DFT results

PbMnO(BO$_{3}$) [Pnma, #62]
functional: r2SCAN+U
magnitude of the Mn spin magnetic moment with spin-orbit coupling: 3.33 Bohr magnetons
net spin magnetisation including spin-orbit coupling: 4.00 μB per formula unit